Computed values

Q: What does r2SCAN give for an O vacancy in amorphous In-Sn-Zn oxide (In:Sn:Zn = 4:1:1) (mean over sites, Fermi level at the conduction band minimum, against ½O2) (remark: a learned potential made the glass; not checked against measurements; some of its traps are shallow in r2SCAN, and may ionise in a larger cell; at some sites another trap is over 1 eV lower)?
A: The defect formation energy E^f[X^q] for q = 0 is 3.41 eV.

Task: estimate the HSE06 result for substitutional Pd on the Ti site (Pd_{Ti}) in PZT 50/50 (R3m).
Answer: r_min(Pd–O), charge state q = 0 1.98 Å, Pd off-site displacement, q = 0 0.17 Å, r_min(Pd–O), charge state q = -1 2.01 Å, Pd off-site displacement, q = -1 0.14 Å, r_min(Pd–O), charge state q = -2 2.16 Å and Pd off-site displacement, q = -2 0.08 Å

Task: estimate the optB88-vdW//rev-vdW-DF2 result for Ru(CH2CHCH2)2(cod) adsorbed on Ru(0001) precovered with 1.9 CH2CHCH2 per nm² (1.59 nm² cell, cod: 1,5-cyclooctadiene) (remark: the same calculation in rev-vdW-DF2 missed its lab check on clean surfaces).
Answer: chemisorption or physisorption energy (negative if bound) -1.36 eV

Task: estimate the r2SCAN result for a Zn atom (bonded to 4 O; to 5 O without the defect; 3.30 Å from the defect) at an O vacancy (charge 0; the missing O was bonded to 1 In and 2 Zn; nearest metals Zn at 1.2 Å, In at 1.8 Å, Zn at 2.5 Å, Zn at 3.3 Å and Zn at 3.3 Å) in amorphous In-Ga-Zn-O (In:Ga:Zn = 2:1:3) (remark: not checked against measurements; a learned potential made the glass; with the core hole its sign may differ).
Answer: initial-state Zn 1s core-level binding energy shift relative to the Zn average in the defect-free film -0.09 eV and initial-state Zn 1s core-level shift (CLS) from the same atom's binding energy in the pristine structure 0.14 eV

Q: What does ωB97M-V/SMD//B3LYP-D4 give for Ge–Ge bond cleavage in Ge(OH)3-GeH3 (Ge cluster model) by H2O, assisted by H3PO4, in aqueous solution (3 additional explicit water molecules, 1 M etchant, associative mechanism) (remark: this method missed its lab check; in ωB97M-V/SMD it lies below a neighboring minimum, so is no barrier from that side)?
A: The Gibbs free energy difference ΔG at 25 °C of transition state 1 (Ge-O formation accompanied by H transfer) with respect to the sum of the isolated reactants is 38.8 kJ mol⁻¹, the Gibbs energy of the fourth transition state relative to the separated reactants (Ge-Ge breaks and H transfer, 25 °C) is 161.1 kJ/mol and the Gibbs free energy of the fifth transition state (2 H transfers) relative to the separated reactants at 25 °C is 156.7 kJ mol⁻¹.

Q: What does harmonic transition-state theory on RPBE//rev-vdW-DF2 give for the SiH3SiH2SiH2–H bond-breaking step Si3H8* → SiH3SiH2SiH2* + H* on Si-terminated NiSi2(111) with 5.2 CH2CHCH2 nm⁻² preadsorbed (slab cell with a surface area of 1.15 nm²) (remark: the surface itself rearranges; the layer has a lower arrangement that the search missed; the search may have missed a lower arrangement of the layer; the barrier may be too low, as DFT didn't follow the whole path; the reactant is unbound in this method, so this means little)?
A: The log10 of the forward rate constant in s⁻¹ at 200 °C is -20.4, the log10 of the forward rate constant in s⁻¹ at 300 °C is -14.8 and the log10 of the forward rate constant in s⁻¹ at 400 °C is -10.8.

Task: estimate the r2SCAN+rVV10 result for the reaction Ti-O + H2S → Ti-SH + H-O of one molecule with one Ti-O bond in amorphous TiO2 (at one 1.94 Å bond picked as typical, with the attacked Ti bonded to 6 O, and the leaving O to 3 Ti at angles of 113° and 134° to the bond) (remark: this method missed its lab check on reaction energies; a learned potential made the glass; other bonds change too; the search is unsure in glasses with a metal; the molecule splits at another bond first).
Answer: reaction Gibbs energy at 25 °C and 1 bar partial pressure of each gas 2.31 eV, reaction Gibbs energy at 400 °C and 1 bar partial pressure of each gas 2.99 eV and reaction Gibbs energy at 900 °C and 1 bar partial pressure of each gas 3.86 eV

Task: estimate the r2SCAN result for Au on Mg's site in MgO (Fm-3m) (charge -1) (remark: such values missed their lab check).
Answer: O 1s ΔBE (initial state, defective minus perfect crystal, 6-atom average at 2.3 Å from the defect center) -0.64 eV

Q: What does RPBE give for vacancy-trapped helium in cobalt (Fm-3m) (spin-polarized, FM order) (remark: not checked against measurements)?
A: The log10 of the vacancy concentration per host atom required to trap 50% of the He at 100 °C is -33.2, the log10 of the vacancy concentration per host atom required to trap 50% of the He at 400 °C is -18.3 and the log10 of the vacancy concentration per host atom required to trap 50% of the He at 800 °C is -11.5.

Q: What does r2SCAN with a full core hole give for an O atom (neighbours Ga at 1.89 Å (which has 4 O), Zn at 2.11 Å (5 O), In at 2.19 Å (6 O), In at 2.43 Å (5 O)) in amorphous In-Ga-Zn-O (In:Ga:Zn = 2:3:1) (melt-quench model no. 5, without defects, 1 eV smearing, energy calibration from the experimental ZnO peak position) (remark: such values missed their lab check; a learned potential made the glass)?
A: The rising-edge energy at 0.25 Mb in the O K-edge absorption spectrum is 531.54 eV, the center of gravity of the O K-edge absorption from 528 to 548 eV is 538.36 eV, the O K-edge XAS peak position (1st of 3 peaks) is 533.2 eV, the position of the 2nd of 3 oxygen K-edge absorption peaks is 537.7 eV and the position of the 3rd of 3 oxygen K-edge X-ray absorption peaks is 540.4 eV.

Task: estimate the PBEsol on r2SCAN geometries result for amorphous GeO2 with one added Ir atom (q = +1, midgap Fermi level, mean over the most stable site in each supercell) (remark: not checked against measurements; a learned potential made the glass).
Answer: solution energy relative to bulk Ir 2.78 eV and dissolution energy with respect to a free Ir atom -5.60 eV

Task: estimate the r2SCAN result for C on O's site next to Sn on Hf's site in monoclinic HfO2 (P21/c) (in its lowest form at each charge) (remark: not checked against measurements).
Answer: algebraically smallest eigenvalue of P_ij, the elastic dipole tensor, in the +4 charge state with E_F at the valence-band edge (positive if the crystal expands) 3.9 eV, elastic dipole P_mid (intermediate eigenvalue, positive for outward expansion of the crystal), charge +4, E_F = VBM 24.0 eV and P_1 in the +4 charge state for E_F = E_v (elastic dipole principal values ordered P_1 ≥ P_2 ≥ P_3, positive for dilatation of the crystal) 27.5 eV

Q: What does RPBE//rev-vdW-DF2 give for MoCl4* on CO-precovered Mo(321), 7.2 CO nm⁻² (slab cell with a surface area of 1.11 nm²) (remark: the same calculation in rev-vdW-DF2 missed its lab check on clean surfaces; the layer rearranges into a higher form than its reference, and a lower one may exist; an adsorbed state may be short-lived; it may split as it lands)?
A: The shift in adsorption energy vs. the clean surface (positive if weaker) is 2.69 eV.

Q: What does r2SCAN + transition-state theory give for fluorine interstitial defect in a-In-Ga-O, In/Ga = 1/1 (site-averaged) (remark: a learned potential made the glass; not checked against measurements; a lower hop is often missed; one hop doesn't show how mobile it is)?
A: The log10 of the F jump frequency per second via the lowest-barrier path, q = -1, at 100 °C is -0.6, the log10 of the F jump frequency per second via the lowest-barrier path, q = -1, at 250 °C is 3.2 and the log10 of the F jump frequency per second via the lowest-barrier path, q = -1, at 400 °C is 5.4.

Task: estimate the r2SCAN+rVV10 result for La-substituted ZnO in the rocksalt structure (cation-site occupancy: 8.33% La, 4.17% compensating vacancies) (0 GPa, Zn42La4O48 quasirandom supercell, single configuration).
Answer: average Bader charge of Zn 1.32 e, average Bader charge of La 2.08 e and average Bader charge of O -1.32 e

Q: What does PBEsol at r2SCAN's lattice give for a C–C defect pair (C_{i}–C_{i}) in diamond (carbon) (charge -1, C1 symmetry, local vibrational mode: the highest of 9 found about its light atoms, mainly a stretch of C-C)?
A: The harmonic wavenumber is 1950 1/cm.